When the (112) Pt1 U1 surface (Cmcm) is calculated with r²SCAN, the surface energy γ is 1.33 J/m2.
When the (101) S3 Sc4 Se2 surface (C2/m) is calculated with r²SCAN, the surface energy γ is 0.58 J/m2.
When the (121) Be1 Cd4 Te5 surface (I-4) is calculated with r2SCAN+rVV10, the surface energy γ is 0.52 J/m2.
When the (011) ordered In1.75Ga0.25O3 surface (C2/c) is calculated with r²SCAN, the surface energy γ is 1.00 J/m2.
We ran r2SCAN+rVV10 on the (10-4) As4 Te4 surface (P21/c) and found that its surface energy γ is 0.24 J/m2.
When the (-121) Fe9 Mn3 Rh1 surface (P1) is calculated with r²SCAN, the surface energy γ is 2.15 J/m2.
We ran r²SCAN on the (131) B4 Mo3 Ti3 surface (Amm2) and found that its surface energy γ is 3.18 J/m2.
We ran vdW-DF3-opt2 on the (001) surface of YAlC (Cmcm) and found that its surface energy γ is 1.39 J/m2.
When the (001) Bi2 La5 Rh1 surface (Pnma) is calculated with r2SCAN+rVV10, the surface energy γ is 0.82 J/m2.
When the (0001) surface of LiMgPt2Al2 (P-3m1) is calculated with r²SCAN, the surface energy γ is 1.21 J/m2.
We ran r2SCAN+rVV10 on the (113) Bi4 La2 Zn1 surface (P-4m2) and found that its surface energy γ is 0.85 J/m2.
We ran r²SCAN on the (100) surface of LaScSe3 (Pnma) and found that its surface energy γ is 0.41 J/m2.
We ran r²SCAN on the (100) Al1 Au2 Pd8 surface (C2/m) and found that its surface energy γ is 1.55 J/m2.
When the (120) Ba24 O36 W1 Zr5 surface (P-3) is calculated with r²SCAN, the surface energy γ is 0.62 J/m2.
When the (123) ordered BeSn0.5Ge0.5P2 surface (I-4) is calculated with r2SCAN+rVV10 (remark: may be polar), the surface energy γ is 1.28 J/m2.
When the (30-32) surface of ScPtCd (P-62m) is calculated with r²SCAN, the surface energy γ is 1.16 J/m2.
When the (10-10) In1 Mg1 Sc1 surface (P-62m) is calculated with r²SCAN, the surface energy γ is 1.14 J/m2.
We ran r2SCAN+rVV10 on the (010) surface of CsLaCdTe3 (Cmcm) and found that its surface energy γ is 0.27 J/m2.
When the (310) surface of Ti3Zn2N (P4132) is calculated with r2SCAN+rVV10, the surface energy γ is 2.39 J/m2.
We ran r²SCAN on the (010) As23 Ir8 Si1 surface (Pm) and found that its surface energy γ is 1.12 J/m2.
We ran GGA-PBEsol on the (011) La8 O32 V7 W1 surface (P1) (remark: may be polar) and found that its surface energy γ is 0.50 J/m2.
We ran r²SCAN on the (111) surface of Zr2Cu2Al (Cmmm) and found that its surface energy γ is 1.63 J/m2.
When the (131) Cu1 O1 Zr3 surface (Cmcm) is calculated with r2SCAN+rVV10, the surface energy γ is 2.07 J/m2.
We ran r²SCAN on the (10-10) surface of KMo3Se3 (P63/m) and found that its surface energy γ is 0.18 J/m2.
When the (210) Heusler Fe2TiGa surface is calculated with r²SCAN (remark: perhaps lowered by a distortion), the surface energy γ is 1.86 J/m2.
When the (010) Au1 Ca3 surface (Pnma) is calculated with r²SCAN, the surface energy γ is 0.53 J/m2.
When the (010) Al1 N1 O2 Zn2 surface (Cmc21) is calculated with r²SCAN, the surface energy γ is 1.42 J/m2.
We ran r2SCAN+rVV10 on the (101) ordered HgGeAs1.5P0.5 surface (C2) and found that its surface energy γ is 0.66 J/m2.
We ran r2SCAN+rVV10 on the (110) surface of Cu2AlBSe4 (I-4) and found that its surface energy γ is 0.96 J/m2.
When the (001) surface of MgV8O20 (Pm) is calculated with r2SCAN+rVV10, the surface energy γ is 0.24 J/m2.
When the (100) Pt4 Rh5 surface (I4/mmm) is calculated with r²SCAN, the surface energy γ is 2.35 J/m2.
When the (11-23) Cd1 Ga2 In2 P4 Se1 surface (R3m) is calculated with r2SCAN+rVV10 (remark: may be polar), the surface energy γ is 0.90 J/m2.